Calculations on a W<sub>i</sub> center in GaN (charge +1, spin 1/2, about Cs symmetry, nucleus: Ga with 2 N at 1.87 to 1.89 Å and 1 W at 2.34 Å, 2.34 Å from the atom with the most spin, mean of 2 alike) with r2SCAN on HSE06 geometries (remark: the isotropic part lacks core polarization; in a test radical the isotropic part was over 25% off the all-electron value) yield an A<sub>iso</sub>(⁶⁹Ga) of 160 MHz and an axial hyperfine coupling constant b of ⁶⁹Ga (with A∥ = a + 2b) of 17.2 MHz.